Simulation summary

| formula | space group | theory | result |
|---|---|---|---|
| Sc₈IrIn₂ | Immm | DFT (r2SCAN) | scandium 3d occupation number per atom 1.8; mean energy of the filled scandium 3d states measured from the Fermi level -1.51 eV; iridium 5d occupation number per atom 8.0; mean energy of the filled iridium 5d states measured from the Fermi level -3.37 eV; indium 5s occupation number per atom 1.2; mean energy of the filled indium 5s states measured from the Fermi level -6.08 eV |
| Fe₈Ni | I4/mmm | DFT (r2SCAN) | real part ε1 of the complex permittivity for 633 nm light -3.8; ε″(633 nm) 20 |